formula; case; functional; result
gaseous Ru(C4H6)(CO)2⁺; cation of: (butadiene)dicarbonylruthenium; ωB97M-V//ωB97X-D3(BJ); spin degeneracy of the electronic ground state 2
gaseous IrClBr; name: bromochloroiridium; ωB97M-V//ωB97X-D3(BJ); spin degeneracy of the electronic ground state 4
gaseous RhCp(NMe3); name: (cyclopentadienyl)(trimethylamine)rhodium; ωB97M-V//ωB97X-D3(BJ); spin degeneracy of the electronic ground state 3
gaseous Zr(NMe2)3; -; ωB97M-V//PBE0-D3(BJ); ground-spin-state multiplicity 2